Calculated properties

Task: estimate the GGA-PBE result for rhombohedral GeSb2P2I2 (space group R3m) (fixed SnSb2P2I2 cell).
Answer: electronic density of states near the Fermi level (within about 0.2 eV) 0.628 states/eV per atom

Task: estimate the rev-vdW-DF2 result for trigonal ReMoS2Se2 (space group P3m1).
Answer: electronic density of states near the Fermi level (within about 0.2 eV) 0.515 states/eV per atom

Task: estimate the GGA-PBE result for NiAs-type molybdenum mononitride (-2.25% biaxial (11-20) strain at constant perpendicular cell length).
Answer: electronic density of states near the Fermi level (within about 0.2 eV) 0.444 states/eV per atom, mean Fermi speed 7.144 10⁵ m/s, E(ε) − E(0) 30.07 meV per atom and avg. in-plane stress (+ = tension) -22.13 GPa

Q: What does r2SCAN+rVV10 give for tetragonal Ga3YTe4 (space group I422)?
A: The electronic density of states near the Fermi level (within about 0.2 eV) is 0.344 states/eV per atom.